Compound & Symmetry & Functional & Remark & Formation energy per atom [eV per atom] \\
\hline
V3PtS3Se5 & P3m1 & vdW-DF2 & - & -0.65 \\
Zn2AuCu & P4/mmm & r2SCAN & - & -0.16 \\
GaAlN$_2$ & C2/m, monoclinic & r2SCAN & - & -0.98 \\
BeSSeTeZn2 & C2, #5 & PBEsol+D3 & doubtful: it includes the strain energy of another functional's geometry & -0.61 \\
CdAsP & I2$_1$2$_1$2$_1$, orthorhombic & PBEsol & - & -0.05 \\
GaAl$_2$B$_2$N$_5$ & Cm, monoclinic & PBEsol & - & -0.98 \\
Ca$_3$La$_2$ & R$\bar{3}$m, rhombohedral & LDA & doubtful: it includes the strain energy of another functional's geometry & 0.08 \\
AgSc$_4$Zr & P4/mmm, tetragonal & HSE06 & doubtful: it includes the strain energy of another functional's geometry & -0.05 \\
ScPt2Cu & I4/mmm & rSCAN & doubtful: it includes the strain energy of another functional's geometry & -0.92 \\
WTi$_3$C$_4$ & Amm2, orthorhombic & PBEsol & - & -0.06 \\
CsAg$_2$I$_3$ & Immm, orthorhombic & PBEsol & - & -0.80 \\
HfTiAgCu & P4mm, tetragonal & MS2 & doubtful: it includes the strain energy of another functional's geometry & -0.12 \\
Ti$_3$Si$_3$Mo$_2$Ru$_4$ & I4/mmm, tetragonal & SevenNet-0 (machine-learned potential) & - & -0.75 \\
HfAu$_2$ & I4/mmm, tetragonal & OFR2 & - & -0.61 \\
Zr$_2$NbN & P6$_3$/mmc, hexagonal & r2SCAN+D3(BJ)-ATM & - & -0.88 \\
CsLi$_2$Sb & R$\bar{3}$m, rhombohedral & AM05 & - & -0.53 \\